1. adsorbate-free Mo(110) against non-crystalline Si3N4 with 4.3 NH2 and 4.3 NH per square nanometre, initial uptake of bis(ethylbenzene)molybdenum after the inhibitor pyridine (100 Pa; a full layer wherever it stays), precursor supplied at 10 Pa: transition-state theory on optB88-vdW//r2SCAN+rVV10 (no better than guessing on published processes) (remark: r2SCAN+rVV10 missed its lab check on sticking probabilities; first steps on ideal surfaces, not a film's selectivity; one patch of a glass that a learned potential made; the slab has a lower form; this approach missed its lab check on selectivity; uptake on Mo(110) may be too high; uptake on Si3N4 is rough) log10 of the uptake rate on Mo(110) over that on Si3N4 (150 °C) -1.9, log10 of the uptake rate on Mo(110) over that on Si3N4 (250 °C) -1.4, log10 of the uptake rate on Mo(110) over that on Si3N4 (350 °C) -1.0